First-principles data

second transition state in the aqueous oxidation of the Si-C bond of Si(OSiH3)3-CH3 (a cluster model of a low-k organosilicate) by peracetic acid, 3 further explicit waters, etchant at 1 mol/L, multistep oxidation; at this point: C-O forms, Si-C breaks, O-O breaks and H transfer by B3LYP-D4/C-PCM → distance between the central Si and the leaving C 2.049 Å, magnitude of the imaginary vibrational frequency 513 cm-1
bimolecular gas-phase insertion step SiH2 + Si(CH3)4 → CH3SiH2Si(CH3)2CH3 by ωB97X-D3(BJ) → reacting Si-C bond length in reactant 1 1.88 Å, MBO of the reacting Si–C bond in reactant 1 1.12, Hirshfeld charge of Si in the first reactant 0.39 e
gaseous SiMe3(NH2), name: aminotrimethylsilane by ωB97X-D3(BJ) → r(Si-C) (center to ligand) 1.869 Å, d(Si–N) 1.734 Å, minimum C-Si-C angle 109 °, largest C–Si–C bond angle 112 °, minimum C-Si-N angle 107 °, maximum C–Si–N valence angle 114 °
first transition state in the aqueous cleavage of the Si-C bond of Si(OH)3-C2H5 (a cluster model of a low-k film, as made or after a plasma) by F⁻, 3 further explicit waters, etchant at 1 mol/L, associative path; at this point: Si-F forms by B3LYP-D4/C-PCM → distance between the central Si and the leaving C 1.864 Å, magnitude of the imaginary vibrational frequency 163 cm-1, Si···F distance for the bond being formed 2.242 Å, angle θ between the incipient bond and the bond to the leaving group (LG) 86 °
transition state of the gas-phase silylation Al(CH3CH(CH3)O)(CH3)2 + Si2H6 → Al(CH3CH(CH3)O)(SiH3)(CH3) + SiH3CH3, singlet PES by ωB97X-D3(BJ) → incipient Si–C bond distance 2.18 Å, MBO of the forming Si–C bond 0.57
the transition state of the gas-phase ligand exchange Ti(CH3)Cl3 + SiH2Cl2 → TiCl4 + SiH2ClCH3, singlet path by ωB97X-D3(BJ) → incipient Si–C bond distance 2.07 Å, MBO of the forming Si–C bond 0.69
gaseous SiMe2(NCO)⁺, singlet, cation of: (isocyanato)dimethylsilicon by ωB97X-D3(BJ) → r(Si-C) (center to ligand) 1.818 Å, d(Si–N) 1.633 Å, C–Si–C valence angle 124 °, minimum C-Si-N angle 117 °, maximum C–Si–N valence angle 119 °
second transition state in the aqueous cleavage of the Si-C bond of Si(OH)F2-CH3 (a cluster model of a low-k organosilicate) by HF2⁻, 3 further explicit waters, etchant at 1 mol/L, associative path; at this point: Si-F forms and H transfer by B3LYP-D4/C-PCM → distance between the central Si and the leaving C 1.904 Å, magnitude of the imaginary vibrational frequency 209 cm-1, Si···F distance for the bond being formed 2.242 Å, angle θ between the incipient bond and the bond to the leaving group (LG) 87 °
intermediate in the aqueous cleavage of the Si-C bond of Si(OH)3-CH3 (a cluster model of a low-k organosilicate) by OH⁻, 3 further explicit waters, etchant at 1 mol/L, associative path; at this point: adduct by B3LYP-D4/C-PCM → distance between the central Si and the leaving C 1.886 Å
intermediate in the aqueous oxidation of the Si-C bond of SiF3-CH3 (a cluster model of a low-k organosilicate) by HO2⁻, 3 further explicit waters, etchant at 1 mol/L, multistep oxidation; at this point: adduct by B3LYP-D4/C-PCM → distance between the central Si and the leaving C 1.866 Å, new-bond length d(Si–O) 1.737 Å, angle θ between the newly formed bond and the bond to the leaving group (LG) 121 °
transition state of the first step in aqueous-phase Si-C cleavage of the SiCN model compound Si(NH2)3-CH2SiH3 by H2O, 3 further explicit waters, in pure water, associative path; at this point: Si-O forms by B3LYP-D4/C-PCM → distance between the central Si and the leaving C 1.879 Å, magnitude of the imaginary vibrational frequency 112 cm-1, Si···O distance for the bond being formed 2.587 Å, angle θ between the incipient bond and the bond to the leaving group (LG) 175 °
transition state of the gas-phase reaction Hf(MeCp)2(CH3)2 + Si(NH2)4 → Hf(MeCp)2(CH3)(NH2) + Si(CH3)(NH2)3, singlet path; second reactant: a molecular model of an amino group; surface modeled: silicon nitride by ωB97X-D3(BJ) (remark: another of the model's groups binds in the highest saddle, which may lie too low) → incipient Si–C bond distance 2.47 Å, MBO of the forming Si–C bond 0.30